Calculated properties

Q: What does r2SCAN meta-GGA give for dicalcium silicide (No. 189)?
A: The mean atomic volume is 27.8 Å³/atom.